Computed values

InAl3N4 in No. 156 | MACE-MPA-0 (machine-learned potential) | cell volume per atom 11.9 Å^3/atom